First-principles data

When ScAm2NbO7 [Imma] is calculated with r²SCAN, the n-type DOS effective mass is 7.9 m_0, the effective conduction band density of states (300 K) is 5.6e+20 cm^-3, the energy offset of the next same-spin conduction band is 0.00 eV, the ΔE from CBM to opposite-spin CBM is 0.90 eV, the mh* is 2.0 m_0 and the m*_DOS,h is 1.3 m_0.

We ran r²SCAN on Li4PtTiO6 [C2] and found that its n-type DOS effective mass is 12 m_0, its effective conduction band density of states (300 K) is 1.1e+21 cm^-3, its energy of the next conduction band above the lowest one is 0.01 eV, its mh* is 3.4 m_0, its m*_DOS,h is 3.6 m_0 and its Nv at 300 K is 1.7e+20 cm^-3.